Calculated properties

[DD-PBE0 on HSE06 geometries] m-HfO2, Mo atom occupying a Hf lattice site (Mo_Hf), charge +1, spin 1/2, about C1 symmetry, nucleus: Mo with 7 O at 1.89 to 2.26 Å, part of the defect and with the most spin (remark: transition-metal guests' couplings missed their lab check; the orbital term is left out, and may be large): isotropic ⁹⁵Mo hyperfine coupling a = 87.8 MHz, axial ⁹⁵Mo hyperfine coupling b (A∥ = a + 2b) = -35.7 MHz